First-principles data

r2SCAN+rVV10 gives the reaction SiHCl2* → SiCl2* + H* (decomposition of an adsorbed fragment; the group's H moves to a surface Ge atom that is two bonds from its site) at the two atoms of one dimer (Ge-SiHCl2 and Ge-H) on otherwise unpassivated Si(001)-(2×1) with Ge in the topmost layer (2.36 nm² slab cell) (remark: a bare dimer is flat rather than buckled in some state; the reference surface relaxed to a lower form) a d(H-Ge) of the new bond, product of 1.54 Å.